DFT results

compound, symmetry, case, theory, remark, substitution energy [eV]
cubic BaZrO3, -, "calcium-for-barium substitution (Ca_Ba), 1 in 7", MACE-MPA-0 (machine-learned potential), -, 0.59
rock-salt HfN, -, "fluorine-for-nitrogen substitution (F_N), 1 in 16", SevenNet-0 (machine-learned potential), -, 0.88
Mo-Ru compound MoRu, #187, "chromium-for-molybdenum substitution (Cr_Mo), 1 in 18", DFT (PBEsol), -, 0.19
Cd3SSe2, P-3m1, "Ga substituting for Cd (next to 6 Se), 1 in 12", PBE+D3(BJ), -, -0.07
TiSiC2, #160, "antimony-for-silicon substitution (Sb_Si), under -1% of biaxial strain in the (0001) plane (on the ordered crystal's own axes), 1 in 16", DFT (PBEsol), -, 2.61
CaC2-type SrC2, -, "barium-for-strontium substitution (Ba_Sr), 1 in 8", SevenNet-0+D3(BJ) (machine-learned potential), -, 0.33
titanium phosphide (Ti2P), #157, "antimony-for-phosphorus substitution (Sb_P) (site 2 of 2), 1 in 9", LAK, doubtful: it includes the strain energy of another functional's geometry, 2.32
corundum-type Cr2O3, -, "phosphorus-for-oxygen substitution (P_O), 1 in 24", DFT (PBEsol), -, 6.12
MoSi2C3, #156, "nitrogen-for-carbon substitution (N_C) (site 1 of 6), 1 in 24", PET-MAD-S 1.6 (machine-learned potential), -, -1.62
4H-SiC, -, "gallium-for-silicon substitution (Ga_Si) (site 2 of 2), 1 in 16", SCAN, doubtful: it includes the strain energy of another functional's geometry, 2.74
Th2SbN2, I4/mmm, "Bi substituting for Sb, under -2% of biaxial strain in the (001) plane, 1 in 5", MACE-MPA-0 (machine-learned potential), -, 0.16
CuAu-type In0.5Ga0.5P, -, "cadmium-for-indium substitution (Cd_In), 1 in 8", PET-OMat-S (machine-learned potential), -, 0.63